Simulation summary

* zinc selenide in #216, Li substituting for Zn at the (111) coherent twin boundary, a rotation twin, charge -1: r²SCAN (remark: not checked against measurements) segregation energy (on the site nearest the fault plane, negative if bound, from the side of the polar fault on which the guest's energy is lower) -0.004 eV